Compound	Symmetry	Functional	Electronic specific heat coefficient γ [mJ/(mol K²)]
Ti₂TcAg	P4/mmm, #123	PBEsol with the coupling to phonons	15.26